Within PBE, a WGeSi(110) slab (space group I4mm) (9.3 Å film) is found to have a surface formation energy of 1.92 J m-2.

a Cu2Sb-type manganese aluminum germanide(100) slab (9.7 Å film) was studied in vdW-DF2 (remark: doubtful: it includes the strain energy of another functional's geometry), where its surface formation energy equals 0.91 J m-2.

an ordered InP0.2As0.8(11-20) slab (space group R3m) (4.3 Å film) was studied in PBEsol, where its surface formation energy equals 0.47 J m-2.

Within PBE+D3(BJ), a CaAlAs(11-20) slab (space group P3m1) (9.9 Å film) (remark: doubtful: it includes the strain energy of another functional's geometry) is found to have a surface formation energy of 0.93 J m-2.